DFT results

Within B3LYP-D4/C-PCM, Ta–O bond scission in TaO(OH)$_{2}$-OTaO(OH)$_{2}$, a molecular model of Ta$_{2}$O$_{5}$, via acidic hydrolysis with H$_{3}$O⁺ in water (3 more waters included explicitly, 1 mol dm⁻³ etchant, proceeds by hydrolysis) (remark: this method missed its lab check; the metal has fewer neighbors than in many solids, so may react far more easily than its film; the metal may hold too few waters; ωB97M-V's barriers on metals are below measured ones; forms with a further bridge, which can be much lower, were left out) is found to have a ΔG(lower → upper point) at T = 25 °C using the barrier-determining pair from ωB97M-V of 60.0 kJ/mol.

Within HSE06, La on Al's site in Ga3AlP4 (P-43m) (an ordered alloy, with the pure elements as reservoirs) (remark: a hybrid suits this metal reservoir poorly; not checked against measurements) is found to have a ΔH$_{f}$ (E$_{F}$ = E$_{VBM}$ + E$_{g}$/2) of 1.06 eV, an equilibrium charge state for a mid-gap Fermi level of 0.00 e, a defect formation energy ΔH$_{D}$,q (q = +1, E$_{F}$ = E$_{V}$) of 0.97 eV and a defect formation energy ΔH$_{D}$,q (q = 0, E$_{F}$ = E$_{V}$) of 1.06 eV.

Within HSE06+rVV10 on r²SCAN+rVV10 geometries, one Pb atom on a free-standing octahedral (1T) SnS$_{2}$ monolayer missing one S atom from the upper face and a nearest S atom from the lower face (landing site, 46 atoms in the sheet supercell) is found to have an E$_{HOMO}$ vs. vacuum level on the side with the atom of -5.88 eV and a lowest unoccupied molecular orbital (LUMO) energy with respect to the vacuum on the atom's side of the sheet of -4.49 eV.

Within r²SCAN, Ge at the Cu(111)/α-quartz SiO$_{2}$(0001) coincidence interface with O-terminated SiO$_{2}$ (on the most loosely packed Cu site, 0.66 nm²/solute, 4:1 matched surface cells, rotated 0°, SiO$_{2}$ strained by 2.8%/2.8%) (remark: not checked against measurements; an idealized interface, with no sites tried inside the SiO2) is found to have an impurity segregation energy with respect to the substitutional position in bulk Cu (negative = attractive) of -0.30 eV.

Within r²SCAN, (Hf, C)-codoped rock-salt Al$_{0.75}$Sc$_{0.25}$N with 2.08% of the cations replaced by Hf and 2.08% of the anions by C (zero external stress, random alloy modelled by one Al$_{35}$Sc$_{12}$HfCN$_{47}$ SQS) (remark: the same calculation in r2SCAN+rVV10 missed its lab check) is found to have an energy difference from the wurtzite phase, E − E$_{wurtzite}$ of 196.8 meV per formula unit.

Within RPBE on r²SCAN geometries, substitutional Ge on the Ru site in amorphous Ru$_{50}$Zr$_{50}$ (site-averaged) (remark: the same calculation in r2SCAN missed its lab check; a learned potential made the glass; sites were chosen for an easy hop of the host's atom) is found to have a ΔE$_{a}$ vs Ru self-diffusion, vacancy hop (barrier difference − binding) of 0.04 eV.

Within r²SCAN+rVV10, a wurtzite Al$_{0.67}$Sc$_{0.33}$N(0001) capacitor with short-circuited Mo(110) electrodes (8 cation planes thick, ordered alloy with zigzag chains of the rarer cation, at -2% biaxial strain, bcc Mo strained to fit the film, abrupt single-domain model, planes counted from the interface that the polarization points away from) (remark: not checked against measurements; the electrode is strained by up to 6.3%) is found to have a polar cation–anion off-centring along the film normal in cation layer 1 of 0.60 Å, a polar cation–anion off-centring along the film normal in cation layer 2 of 0.58 Å, a polar cation–anion off-centring along the film normal in cation layer 3 of 0.58 Å, a polar cation–anion off-centring along the film normal in cation layer 4 of 0.58 Å, a polar cation–anion off-centring along the film normal in cation layer 5 of 0.58 Å and a polar cation–anion off-centring along the film normal in cation layer 6 of 0.58 Å.

Within r²SCAN, a Zn atom (neighbours O at 1.97, 1.97, 2.10 and 2.10 Å; nearest metal Ga at 2.84 Å; 3.76 Å from the defect) at an O vacancy holding one H (charge 0; as H on metal; the missing O was bonded to 2 Ga and 1 Zn; nearest metals Zn at 1.7 Å, Ga at 1.8 Å, Ga at 2.2 Å, Zn at 3.8 Å and Zn at 3.8 Å) in amorphous gallium-zinc oxide (2:1 Ga:Zn) (remark: not checked against measurements; a learned potential made the glass; the structure isn't a minimum in HSE06; it may ionize in a larger cell; the isotropic part lacks core polarization; this form is never the stable one in HSE06) is found to have a ⁶⁷Zn Fermi contact coupling constant of 28.1 MHz, a principal value of A(⁶⁷Zn) with the smallest magnitude of 26.8 MHz, a ⁶⁷Zn hyperfine principal value (intermediate in magnitude) of 27.5 MHz and a largest-magnitude principal value of the ⁶⁷Zn hyperfine tensor of 29.9 MHz.

Within rev-vdW-DF2//r²SCAN+rVV10, MoF6 adsorbed on hydroxylated β-Ga2O3(010), with 5.8 terminal OH and 5.8 bridging OH per nm² (coverage 0.73 per nm², intact) (remark: not checked against measurements; at best metastable, as a reacted form is lower in r2SCAN+rVV10; a bond of the surface opens) is found to have an adsorption energy E$_{ads}$ (negative = exothermic) of -0.83 eV.

Within RPBE//r²SCAN+rVV10, the reaction Al(C2H5)* + F* + Zn(C2H5)2(g) → Al(C2H5)2* + ZnF(C2H5)(g) at a top Al atom (originally bonded to 5 F) on α-AlF3(11-20) (1.39 nm² cell) (remark: not checked against measurements; a state may be metastable) is found to have an energy of reaction for ligand uptake of 2.21 eV.

An O interstitial (O$_{\mathrm{i}}$) in hexagonal La$_{2}$O$_{3}$ (P$\bar{3}$m1, #164) (spin magnetic moments of 1 and 0 μB in charge states +1 and 0, respectively) was studied in HISS (remark: one charge is never the lowest (negative U)), where its ΔQ in the one-dimensional configuration coordinate diagram (+1/0) equals 3.57 amu^½ Å and its ΔR$_{max}$ between charge states +1 and 0 equals 0.16 Å.

A surface Zr atom (bonded to 7 O; 1.6 Å below the adsorbate-free surface's top heavy atom) beside intact adsorbed acetone on monoclinic ZrO$_{2}$($\bar{1}$11) hydroxylated to 4.5 bridged OH groups/nm² (adsorption density 0.75 nm⁻²) was studied in r²SCAN+rVV10 (remark: a bond of the surface opens), where its Zr-O bond length (min) equals 2.04 Å and its longest Zr–O bond length equals 2.37 Å.